DFT results

1. amorphous In2O3, In atom (bonded to 6 O; 3.94 Å from the defect) at interstitial H (charge -1; as a hydroxyl; nearest metals In at 2.5 Å, In at 2.6 Å, In at 2.7 Å, In at 2.9 Å and In at 3.0 Å): DFT-r2SCAN (remark: such values missed their lab check, which had only other elements; a learned potential made the glass; it may ionize in a larger cell; metals trap two of the electrons, and in HSE06 such forms are almost never as stable as charge +1; the sign means little, as η is near 1) ¹¹⁵In quadrupole coupling C_Q (eQV_zz/h) -140 MHz, EFG tensor asymmetry 0.90
2. amorphous In-Ga-O with In:Ga = 2:1, In atom (bonded to 4 O and 1 H; to 5 O without the defect; 1.94 Å from the defect) at interstitial H (charge -1; as H on metal; nearest metals In at 1.9 Å, In at 1.9 Å, Ga at 2.3 Å, In at 3.2 Å and Ga at 3.3 Å): HSE06 on r2SCAN geometries (remark: such values missed their lab check, which had only other elements; a learned potential made the glass; usually not the lowest form at this charge) ¹¹⁵In quadrupole coupling C_Q (eQV_zz/h) 301 MHz
3. amorphous In-Zn-O with In:Zn = 5:1, In atom (bonded to 5 O; to 4 O without the defect; 2.85 Å from the defect) at an O vacancy (charge +2; the missing O was bonded to 4 In; nearest metals In at 2.3 Å, In at 2.7 Å, In at 2.7 Å, In at 2.9 Å and In at 3.5 Å): LAK on r2SCAN geometries (remark: such values missed their lab check, which had only other elements; a learned potential made the glass; includes a lasting rearrangement of the glass; the sign means little, as η is near 1) ¹¹⁵In quadrupole coupling C_Q (eQV_zz/h) -214 MHz
4. amorphous In-Ga-O with In:Ga = 1:1, In atom (with a share of the trapped electrons; neighbours O at 2.07, 2.17, 2.48 and 2.62 Å; nearest metal In at 2.73 Å; 2.67 Å from the defect) at interstitial H (charge -1; as a hydroxyl; nearest metals Ga at 2.4 Å, Ga at 2.6 Å, Ga at 2.6 Å, In at 2.7 Å and In at 3.4 Å): LAK on r2SCAN geometries (remark: such values missed their lab check, which had only other elements; a learned potential made the glass; metals trap two of the electrons, and in HSE06 such forms are almost never as stable as charge +1) ¹¹⁵In quadrupole coupling C_Q (eQV_zz/h) -485 MHz, EFG tensor asymmetry 0.66
5. amorphous In-Zn-O with In:Zn = 2:1, In atom (bonded to 5 O; 3.51 Å from the defect) at interstitial H (charge -1; as a hydroxyl; nearest metals Zn at 2.1 Å, Zn at 2.4 Å, In at 2.7 Å, In at 2.8 Å and In at 2.9 Å): DFT-r2SCAN (remark: such values missed their lab check, which had only other elements; a learned potential made the glass; it may ionize in a larger cell; metals trap two of the electrons, and in HSE06 such forms are almost never as stable as charge +1) ¹¹⁵In quadrupole coupling C_Q (eQV_zz/h) 211 MHz, EFG tensor asymmetry 0.88
6. amorphous In-Ga-O with In:Ga = 3:1, In atom (bonded to 6 O; 2.82 Å from the defect) at interstitial H (charge +1; as a hydroxyl; nearest metals In at 2.4 Å, In at 2.4 Å, In at 2.8 Å, In at 2.9 Å and In at 2.9 Å): HSE06 on r2SCAN geometries (remark: such values missed their lab check, which had only other elements; a learned potential made the glass) ¹¹⁵In quadrupole coupling C_Q (eQV_zz/h) 266 MHz
7. amorphous multicomponent oxide with In, Ga and Zn cations in a mole ratio of 3:2:1, In atom (bonded to 6 O at 2.07 to 2.29 Å) (the lower in coupling of 2 such), defect-free, melt-quenched sample 5: HSE06 on r2SCAN geometries (remark: such values missed their lab check, which had only other elements; a learned potential made the glass) ¹¹⁵In quadrupole coupling C_Q (eQV_zz/h) -281 MHz
8. amorphous In-Ga-O with In:Ga = 1:2, In atom (bonded to 4 O and 1 H; to 5 O without the defect; 1.87 Å from the defect) at interstitial H (charge -1; as H on metal; nearest metals Ga at 1.6 Å, In at 1.9 Å, Ga at 2.9 Å, Ga at 3.3 Å and In at 3.6 Å): DFT-r2SCAN (remark: such values missed their lab check, which had only other elements; a learned potential made the glass; usually not the lowest form at this charge) ¹¹⁵In quadrupole coupling C_Q (eQV_zz/h) 213 MHz, EFG tensor asymmetry 0.76